Computed values

## monoclinic In$_4$GaSb$_5$ [Cm], zinc replacing indium (site 3 of 4), 1 in 12
GGA-PBEsol results
remark: doubtful
density of electronic states g(E) within roughly 0.4 eV on either side of the Fermi level: 0.139 states/eV per atom

## Ga4P3N [P-43m], neutral N vacancy, 32-atom cell
GGA-PBE results
density of electronic states g(E) within roughly 0.4 eV on either side of the Fermi level: 0.122 states/eV per atom